First-principles data

[PBEsol0] ordered Sn0.25Ge0.625Si0.125 (No. 25), neutral Si antisite on the Ge site (site 3 of 5), 32-atom host supercell: computed widest gap near the Fermi level = 0.756 eV, computed gap between filled and empty levels = 0.756 eV
[PBEsol] Y4Ag3Zn (110) surface (No. 123), 10.1 Å slab: density of states within about 0.2 eV of the Fermi level = 0.953 states/eV per atom
[HSE06] BaAl2S4 (100) surface (No. 97), 7.7 Å slab: ionization potential = 7.00 eV
[PBEsol+DMFT] Ta10Nb3 (P-1), (010) surface, 5.4 Å film: computed band gap = 0.00 eV
[r2SCAN] HfTaGe (P4/nmm): volume = 18.2 Å³ per atom
[PBEsol+SOC] Mn2FePtNi4 (Cmmm): computed band gap = 0.00 eV
[r2SCAN] MnCo3 (11-20) surface (No. 187), 6.1 Å slab: net magnetic moment = 2.35 μB per atom
[SevenNet-l3i5 (machine-learned potential)] Cd4SSeTe2 (No. 38): shear modulus (Hill average) = 12.78 GPa, Young's modulus (Hill average) = 34.61 GPa, Poisson's ratio (Hill average) = 0.354, longitudinal speed of sound in a polycrystal = 3.267 km/s, transverse speed of sound in a polycrystal = 1.553 km/s, elastic Debye temperature = 163.9 K
[SevenNet-l3i5 (machine-learned potential)] ThNiPb (F-43m), (110) surface, 7.0 Å film: surface energy = 0.99 J/m²
[r2SCAN+SOC] NiAu3As8 (No. 148), neutral As vacancy defect (next to 1 As, 2 Au and 1 Ni), 24-atom supercell, elemental reference states (remark: doubtful: it includes the strain energy of another functional's geometry): formation energy = 1.37 eV
[r2SCAN] Ga4Se3S2 (C2/m): density of states within about 0.4 eV of the Fermi level = 0.199 states/eV per atom
[r2SCAN+SOC] Co2Al5 (P63/mmc), Au substituting for Al (next to 6 Al and 6 Co), 1 in 20 (remark: doubtful: the average over energy may be far from the value at the Fermi level itself, and can even change the other way): density of states within about 0.4 eV of the Fermi level = 0.336 states/eV per atom
[r2SCAN] CaMn2NAs (No. 63), neutral N vacancy defect, 30-atom host supercell (remark: doubtful): net spin moment of the cell = 0.001 μB, largest spin moment on one atom = 4.156 μB
[r2SCAN] CrIr (P-6m2), Pd substituting for Ir, 1 in 18: substitution energy = 1.03 eV
[optB88-vdW] Sc6Au5Ga (No. 65): density of states within about 0.4 eV of the Fermi level = 0.779 states/eV per atom
[PBEsol] huntite-type LaFe3B4O12, neutral B vacancy defect (site 2 of 2), 40-atom host supercell (remark: not the ground state): net spin moment of the cell = 27 μB, largest spin moment on one atom = 3.927 μB
[HSE06] ordered Mg0.6Hg0.4Se (100) surface (No. 119), 8.5 Å slab: ionization potential = 6.08 eV
[HSE06] Sc2TiAs3 (110) surface (No. 139), 10.6 Å slab: density of states within about 0.2 eV of the Fermi level = 0.278 states/eV per atom
[PET-OMat-S (machine-learned potential)] Pb2As3O6Br (No. 11), Sn at the As position (site 1 of 3), 1 out of 12: substitution energy = 0.46 eV
[PET-OMat-S (machine-learned potential)] Ag4Cu (P4/nmm), (001) surface, 19.1 Å film: surface energy = 0.83 J/m²
[PBEsol] Ti3Si2 (P4/mbm), neutral O interstitial, 30-atom cell: density of states within about 0.4 eV of the Fermi level = 0.614 states/eV per atom
[r2SCAN] Mg15Mn (P-6m2), Zn substituting for Mg (site 2 of 5), 1 in 30: lattice constant a = 6.309 Å, lattice constant c = 10.05 Å, mean distance from the doped site to its 12 nearest neighbours = 3.088 Å, change in volume per atom = -1.595 %
[r2SCAN] KPbF2Br (100) surface (No. 63), 8.9 Å slab: electron affinity = 1.96 eV
[PBEsol] LuVO3 (100) surface (No. 62), 11.1 Å slab: computed band gap = 0.00 eV
[r2SCAN] RhPdNiAl (F-43m), neutral Pd-on-Al antisite, 32-atom cell: density of states within about 0.4 eV of the Fermi level = 0.689 states/eV per atom, spin polarisation near the Fermi level = -61.71 %, largest spin moment on one atom = 1.023 μB
[PBEsol+D3(BJ)] LaN2 (No. 139): density of states within about 0.4 eV of the Fermi level = 0.588 states/eV per atom
[HSE06] Ti4GaC3 MAX phase: density of states within about 0.4 eV of the Fermi level = 0.191 states/eV per atom
[SG4] RhInBi (F-43m), (110) surface, 6.8 Å film: work function = 4.17 eV
[BLYP] MgCd2ZnS4 (11-20) surface (No. 160), 10.0 Å slab: computed band gap = 2.02 eV
[SOGGA] ordered Sc0.625Al0.375N (No. 10), P at the N position (site 2 of 4), 1 out of 16 (remark: doubtful: it includes the strain energy of another functional's geometry): substitution energy = 4.49 eV
[WC] LiRuO3 (No. 12): density of states within about 0.4 eV of the Fermi level = 0.459 states/eV per atom
[r2SCAN] La2Co2Ge2N (010) surface (No. 12), 5.9 Å slab: density of states within about 0.2 eV of the Fermi level = 0.849 states/eV per atom